{"formula": "TlUF6", "sg": "R-3m", "xc": "r²SCAN", "remark": "the magnetic order is undecided", "maximum magnetic moment on an individual atom [Bohr magnetons]": 0.87, "Js [T]": 0.08, "energy of the lowest non-ferromagnetic order relative to the ferromagnetic state [meV per magnetic atom]": 0.0}